DFT results

Compound  System  Functional  Remark  Surface density of contacts between the film's O and the electrode's B [per nm²]  Shortest distance from a film oxygen atom to an electrode boron atom [Å]  Mean separation of film O and electrode B atoms in contact across the interface [Å]  Surface density of contacts between the film's Hf and the electrode's B [per nm²]  Shortest distance from a film hafnium atom to an electrode boron atom [Å]  Mean separation of film Hf and electrode B atoms in contact across the interface [Å]
polar Pca2_1 HfO<sub>2</sub>(001) slab between the B faces of two TiB<sub>2</sub>(0001) electrodes shorted together  8 cation planes thick, AlB2-type TiB2 strained to fit the film, abrupt single-domain model, polarization counted from cubic fluorite, at the interface that the polarization points away from  r2SCAN+rVV10  not checked against measurements  11.5  1.46  1.50  19.1  2.67  2.88